ωB97M-V/SMD//B3LYP-D4 with no outer waters run on [Ta(C3H2O4)(OH)3(H2O)] dissolved in water, distorted octahedral, singlet, ligand bound by 2 carboxyl O; ligand, in any protonation state: malonate finished: ε_HOMO = -10.367 eV, energy of the lowest unoccupied molecular orbital (which may be diffuse) = 0.627 eV, solvation free energy (continuum model) = -180.0 kJ mol⁻¹, dipole moment = 13.06 D
r2SCAN on r2SCAN+rVV10 geometries run on the 180° domain wall on (11-20) in R3c Li0.841Na0.159NbO3, the Y wall, one random arrangement of 220 sites (remark: not checked against measurements) finished: E_DW = 167 mJ/m², average activation energy per unit wall area for moving a flat domain wall by one step = 31 mJ/m²
ωB97M-V//r2SCAN+rVV10 run on OH-terminated amorphous HfO2 (6.7 OH nm⁻²), reaction O-[C3H9Si]* + HfCpCl3 → O-Hf(C5H5)Cl2* + [C3H9Si]Cl (HfCpCl3 = trichloro(cyclopentadienyl)hafnium) at a full inhibitor layer of (dimethylamino)trimethylsilane (bound by SiMe3(NMe2) + H* → SiC3H9* + C2H7N; 2.5 per nm²), lateral cell area: 1.19 nm² (remark: not checked against measurements; from a constrained structure, not a true saddle; one patch of a glass that a learned potential made; the products lie above the transition state) finished: energy of the transition state with respect to the separated reactants = -0.35 eV
optB88-vdW//rev-vdW-DF2 run on dissociation of adsorbed CH2CH2CHC into adsorbed CHCH2CHC and H on Ru(0001) (remark: not checked against measurements) finished: energy change of the surface reaction, each species adsorbed on its own = -0.22 eV